First-principles data

[HSE12] CsHHfF6 [P1]: bulk modulus = 5 GPa
[rVV10] In2Te5(I) [Cc]: calculated smallest direct gap = 0.746 eV